First-principles data

With r2SCAN, we obtain for orthorhombic Ta-Fe-Ga compound TaFeGa in #74 a 11 component of the elastic stiffness tensor in Voigt notation of 395 GPa, a 12 component of the elastic stiffness tensor in Voigt notation of 95.8 GPa, a 13 component of the elastic stiffness tensor in Voigt notation of 95.5 GPa, a 22 component of the elastic stiffness tensor in Voigt notation of 338 GPa, a 23 component of the elastic stiffness tensor in Voigt notation of 127 GPa and a 33 component of the elastic stiffness tensor in Voigt notation of 332 GPa.